DFT results

Task: estimate the SOGGA result for SrZnC2O6 in R-3.
Answer: electron effective mass 0.96 m0

Q: What does r²SCAN give for Cu2HgSiSeS2Te in Cm (remark: doubtful)?
A: The electron effective mass is 0.22 m0.